Computed values

Crystal, Symmetry, Case, Method, Magnetic moment of Zn (in the lowest state) [μB], Relaxation volume (in the lowest state) [Å³], Shortest Zn-Zr distance (in the lowest state) [Å]
Zr, No. 194, Zn diffusing interstitially, r2SCAN meta-GGA, 0, 18.6, 2.52